Within r2SCAN with a full core hole, an O atom (neighbours Ga at 1.87 Å (which has 3 O), Zn at 2.04 Å (4 O), In at 2.18 Å (5 O), In at 2.29 Å (6 O); 3.25 Å from the defect) at an O vacancy (charge 0; the missing O was bonded to 1 In and 2 Ga; nearest metals Ga at 1.7 Å, In at 2.0 Å, Ga at 2.1 Å, Ga at 3.0 Å and Zn at 3.3 Å) in amorphous InGaZnO₄ quenched at 270 K/ps (remark: such values missed their lab check; a learned potential made the glass) is found to have a change in oxygen K-edge X-ray absorption onset energy from that of the same atom without the defect of -0.55 eV and an O K-edge XANES centroid shift (same atom, with defect minus without) of 0.26 eV.